Calculated properties

- orthorhombic NbTe₅ (Cmcm), 2D form, 1 layer: r2SCAN+D3(BJ) density of states within about 0.2 eV of the Fermi energy 0.385 states/eV per atom
- Pd₂Cr₃, (110) slab, about 8 Å thick, with Ta for the outermost Cr: rev-vdW-DF2 density of states within about 0.2 eV of the Fermi energy 1.159 states/eV per atom, spin polarisation near the Fermi level -2.48 %, maximum spin magnetic moment on a single atom 0.233 Bohr magnetons
- tetragonal IrYSi₃(100) surface (I4mm), 8.3 Å film: BLYP density of states within about 0.2 eV of the Fermi energy 0.409 states/eV per atom
- orthorhombic PtLa₂As (Cmcm): WC density of states within about 0.2 eV of the Fermi energy 0.720 states/eV per atom
- cubic Zn₂IrTi(110) surface (F4̄3m), 8.6 Å film: optB88-vdW (remark: doubtful: the cells may differ in a second way, such as a distortion that only some of them made, so their differences needn't come from the stated change) density of states within about 0.2 eV of the Fermi energy 0.652 states/eV per atom
- triclinic GaAg₂PdF₆(110) surface (P1̄), 6.5 Å film: GGA-PBEsol density of states within about 0.2 eV of the Fermi energy 0.421 states/eV per atom
- orthorhombic Ga₂Pd₂Ba₃ (Immm): r2SCAN+SOC density of states within about 0.2 eV of the Fermi energy 0.585 states/eV per atom
- rhombohedral Sn₂Pd₄ScY (R3̄m): r2SCAN+SOC density of states within about 0.2 eV of the Fermi energy 0.465 states/eV per atom